Computed values

| compound | method | perpendicular height of palladium measured from the outermost atoms of the clean surface [Å] | distance of Pd from the ideal lattice position [Å] | shortest d(Pd–Si) [Å] | shortest d(Pd–Co) [Å] | q_Bader(Pd) [e] | maximum displacement of the host atoms [Å] |
|---|---|---|---|---|---|---|---|
| substitutional Pd at the Co site 0.1 Å below the Co/Si-terminated CoSi(100) surface | rev-vdW-DF2 | 0.19 | 0.25 | 2.42 | 2.78 | -0.64 | 0.14 |